First-principles data

At the r2SCAN+rVV10 level, the reaction Se-Se + HCl → Se-Cl + H-Se of one molecule with one Se-Se bond in amorphous-phase As2Se3 (at one 2.36 Å bond picked for a low transition state, with the attacked Se bonded to 1 Se and 1 As, and the leaving Se to 1 Se and 1 As at an angle of 99° to the bond, with the molecule beside it, before it reacts) (remark: a learned potential made the glass) shows a distance between the attacked and leaving Se atoms of 2.37 angstrom, a Se···Cl separation of the attacked centre and the guest molecule's Cl of 3.67 angstrom, a r(Cl_mol···H_transferred) of 1.35 angstrom and a distance of the transferred hydrogen atom from the leaving selenium atom of 4.07 angstrom.